DFT results

Compound & Space group & Case & Theory & Remark & Isotropic hyperfine interaction with the ²⁹Si nucleus [MHz] & ²⁹Si dipolar hyperfine coupling T (A∥ = a$_{iso}$ + 2T) [MHz] \\
\hline
diamond cubic Si & Fd-3m & B on Si's site next to interstitial Mn, charge 0, spin 2, about Cs symmetry, nucleus: Si with 4 Si at 2.35 to 2.46 Å and 1 Mn at 2.46 Å, 2.46 Å from the atom with the most spin, mean of 2 alike & HSE & the isotropic part lacks core polarization & 5.29 & 1.39 \\